Calculated properties

ordered Ba₀.₅Sr₀.₅IrO₃ (P3m1) by rev-vdW-DF2 → density of states within about 0.2 eV of the Fermi level 0.519 states/eV per atom
PuIr₂Si₂ (P4/nmm), +2.25% uniaxial strain along [110] by MS-PBEl (remark: not the ground state) → density of states within about 0.2 eV of the Fermi level 1.684 states/eV per atom, spin polarisation near the Fermi level 72.97 %, largest spin moment on one atom 4.904 μB
Mg₆MnAs₂ (P6̄2m), +1.5% uniaxial strain along [0001] by LDA → density of states within about 0.2 eV of the Fermi level 0.652 states/eV per atom, spin polarisation near the Fermi level -47.11 %, largest spin moment on one atom 3.244 μB
CrMnPt₆ (P4/mmm) by rMS-RPBEl → density of states within about 0.2 eV of the Fermi level 0.983 states/eV per atom, spin polarisation near the Fermi level 40.64 %, largest spin moment on one atom 3.965 μB
CaNi₂As₂ (P4/nmm), -4.5% biaxial strain in the (001) plane by SCAN (remark: doubtful: the k-mesh, or the interpolation on it, may be too coarse) → density of states within about 0.2 eV of the Fermi level 0.540 states/eV per atom
CoAu₂SnIn (P3m1) by vdW-DF → density of states within about 0.2 eV of the Fermi level 0.691 states/eV per atom, spin polarisation near the Fermi level -48.77 %, largest spin moment on one atom 0.889 μB
Mo₆InSi (P4/mmm), on the lattice of Mo6AlSi by PBEsol → density of states within about 0.2 eV of the Fermi level 0.831 states/eV per atom, elastic constant C11 274.3 GPa, elastic constant C12 323.5 GPa, elastic constant C13 240.0 GPa, elastic constant C33 321.3 GPa, elastic constant C44 74.06 GPa
NiFe3O6 (Cmmm), -4.5% uniaxial strain along [001], other dimensions held by r2SCAN → density of states within about 0.2 eV of the Fermi level 0.230 states/eV per atom, spin polarisation near the Fermi level -35.16 %, largest spin moment on one atom 3.824 μB, energy relative to the unstrained cell 22.84 meV/atom, uniaxial stress, positive in tension -16.23 GPa
ZrMnZn₃Hg (R3m), +0.8% uniaxial strain along [0001] by HSE06 → density of states within about 0.2 eV of the Fermi level 0.455 states/eV per atom, spin polarisation near the Fermi level -23.74 %, largest spin moment on one atom 4.029 μB
Nb₃C (Cmcm) by optB86b-vdW → density of states within about 0.2 eV of the Fermi level 0.489 states/eV per atom
Co₂TaAl (P4/mmm) by LDA → density of states within about 0.2 eV of the Fermi level 0.718 states/eV per atom, mean Fermi velocity 3.767 10⁵ m/s
Ta₂Ir₅Fe (Amm2) by MS1 → density of states within about 0.2 eV of the Fermi level 0.425 states/eV per atom, spin polarisation near the Fermi level 2.28 %, largest spin moment on one atom 1.345 μB
Ba2RuPbS6 (P4/mmm) by mBEEF → density of states within about 0.2 eV of the Fermi level 0.410 states/eV per atom, spin polarisation near the Fermi level -52.98 %, largest spin moment on one atom 2.020 μB
MnPd₂Zn (Fm3̄m) by LDA → density of states within about 0.2 eV of the Fermi level 0.581 states/eV per atom, mean Fermi velocity 4.703 10⁵ m/s, spin polarisation near the Fermi level -41.28 %, largest spin moment on one atom 3.581 μB
Zr₆ZnSb₂ (P6̄2m) by r2SCAN → density of states within about 0.2 eV of the Fermi level 0.538 states/eV per atom
Hg₄SnSe₂Te₃ (R3m) by PBEsol → density of states within about 0.2 eV of the Fermi level 0.295 states/eV per atom
IrAl₂ (Fm3̄m), +2% uniaxial strain along [111], other dimensions held by WC → density of states within about 0.2 eV of the Fermi level 0.424 states/eV per atom, mean Fermi velocity 8.378 10⁵ m/s
PuPt2Si2 (P4/nmm) by PBEsol+SOC (remark: not the ground state) → density of states within about 0.2 eV of the Fermi level 1.650 states/eV per atom, largest spin moment on one atom 4.576 μB, largest orbital moment on one atom, in size 2.939 μB
V₄Mo₃Ru₂ (P3̄m1), at 8 GPa by PBEsol → density of states within about 0.2 eV of the Fermi level 0.682 states/eV per atom
Y₂Hg₂In (P4/mbm), -4.5% biaxial strain in the (100) plane by PBEsol → density of states within about 0.2 eV of the Fermi level 0.686 states/eV per atom, energy relative to the unstrained cell 31.33 meV/atom, mean in-plane stress, positive in tension -4.221 GPa
Nb2Re7 (P-3m1), on the lattice of V2Re7 by HSE06 → density of states within about 0.2 eV of the Fermi level 0.565 states/eV per atom
Ni2Nb2Si3Ge (P4mm), on the lattice of Ni2Mo2Si3Ge by PBEsol → density of states within about 0.2 eV of the Fermi level 0.687 states/eV per atom
HfTiCoIn (P4mm), +2% uniaxial strain along [110], other dimensions held by r2SCAN → density of states within about 0.2 eV of the Fermi level 0.827 states/eV per atom, mean Fermi velocity 2.539 10⁵ m/s, spin polarisation near the Fermi level 11.42 %, largest spin moment on one atom 1.302 μB
BaMgIn₃ (I4̄m2), +1.5% uniaxial strain along [100], other dimensions held by PBEsol → density of states within about 0.2 eV of the Fermi level 0.332 states/eV per atom, energy relative to the unstrained cell 0.948 meV/atom, uniaxial stress, positive in tension 1.022 GPa